Computed values

Compound  Space group  Case  Functional  Remark  Surface energy σ [J/m2]  experiment
c-BN(110) surface  -  3.8 Å thick  PET-OMAD-S (machine-learned potential)  -  3.25  -
TiVC2 (titanium vanadium carbide)  P4/mmm, no. 123  (110) surface plane, 12.6 Å thick  DFT (LDA)  doubtful: it includes the strain energy of another functional's geometry  1.85  -
TaNiAl2  I-4m2  (100) surface, 7.5 Å film  DFT-PBE  doubtful: it includes the strain energy of another functional's geometry  1.85  -
Ru-Rh compound Ru2Rh  Cmcm, no. 63  (001) surface plane, 4.3 Å thick  DFT-r2SCAN  doubtful: it includes the strain energy of another functional's geometry  2.54  -
BaAg2S2 (barium silver sulfide)  P-3m1, no. 164  (11-20) surface plane, 8.8 Å thick  DFT-PBE  -  0.39  -
ordered NiGe0.5Si0.5(010) surface  P21/m, no. 11  3.4 Å thick  optB86b-vdW  doubtful: it includes the strain energy of another functional's geometry  1.63  -
FeB-type TiSi(100) surface  -  6.5 Å thick  DFT-PBEsol  -  2.57  -
V2N  I41/amd  (110) surface, 5.6 Å film  vdW-DF2  -  2.48  -
zircon (ZrSiO4)  -  (110) surface plane, 9.4 Å thick  WC  doubtful: it includes the strain energy of another functional's geometry  1.26  -
Li-Sc compound LiSc  P4/nmm, no. 129  (100) surface plane, 4.8 Å thick  DFT-r2SCAN  doubtful: it includes the strain energy of another functional's geometry  0.84  -
B1 KI(001) surface  -  10.5 Å thick  SevenNet-0 (machine-learned potential)  -  0.07  surface energy = 0.139 J/m² ((001) face, extrapolated to 0 K, cleavage or contact angle)
cubic TiH2(111) surface  -  7.7 Å thick  PW91  doubtful: it includes the strain energy of another functional's geometry  1.28  -
NbO2 (niobium oxide)  I41/a, no. 88  (110) surface plane, 10.3 Å thick  DFT-PBE  -  0.82  -
RuO2  P42/mnm  (100) surface, 8.9 Å film  DFT-r2SCAN  doubtful: it includes the strain energy of another functional's geometry  1.71  -
CuPt-ordered Al0.5Ga0.5As(11-20) surface  -  8.1 Å thick  WC  doubtful: it includes the strain energy of another functional's geometry  0.76  -
AlSb (aluminum antimonide)  F-43m, no. 216  (110) surface plane, 11.0 Å thick  DFT-PBEsol  doubtful: it includes the strain energy of another functional's geometry  0.64  -
MgLiP (magnesium lithium phosphide)  P-62m, no. 189  (10-10) surface plane, 11.3 Å thick  RPBE  doubtful: it includes the strain energy of another functional's geometry  0.79  -
Ge2BiSbTe5(010) surface  Cm, no. 8  9.1 Å thick  MACE-MPA-0 (machine-learned potential)  doubtful: the cell's symmetry or starting geometry may have kept it from a lower structure  0.14  -
Sn2Sb2Se5(010) surface  Cm, no. 8  11.8 Å thick  PET-MAD-S 1.6 (machine-learned potential)  -  0.06  -
Ge2SiC(11-20) surface  R3m, no. 160  7.1 Å thick  DFT (LDA)  -  1.02  -
Cu2AsBr(11-20) surface  P3m1, no. 156  8.9 Å thick  DFT-PBEsol  -  0.12  -
Nb-Mo compound Nb3Mo4  C2/m, no. 12  (001) surface plane, 21.3 Å thick  DFT-PBE  -  2.92  -
Pt2GeSi  Pmn21  (100) surface, 7.3 Å film  DFT (LDA)  doubtful: it includes the strain energy of another functional's geometry  1.70  -
Cd2ZnS2Se(010) surface  Imm2, no. 44  6.1 Å thick  Stillinger-Weber (force field)  -  0.93  -
ordered WSi1.5Ge0.5(010) surface  Amm2, no. 38  4.6 Å thick  SevenNet-0 (machine-learned potential)  -  1.14  -
ordered Zr0.5Ti0.5Si(100) surface  Pmn21, no. 31  5.6 Å thick  DFT-r2SCAN  doubtful: it includes the strain energy of another functional's geometry  1.88  -
NbBi  I41md  (110) surface, 8.2 Å film  WC  doubtful: it includes the strain energy of another functional's geometry  0.95  -
MgNiO2  R-3m  (11-20) surface, 7.4 Å film  DFT-PBEsol  -  1.96  -
SnS (tin sulfide)  Pnma, no. 62  (110) surface plane, 3.8 Å thick  PET-OMAD-S (machine-learned potential)  -  0.31  -
PtPdTe4  C2/m  (010) surface, 8.1 Å film  DFT-PBEsol  -  0.82  -
clausthalite (PbSe)  -  (001) surface plane, 9.3 Å thick  DFT-r2SCAN  -  0.28  -
B2 MgSc(110) surface  -  10.1 Å thick  DFT (LDA)  -  1.15  -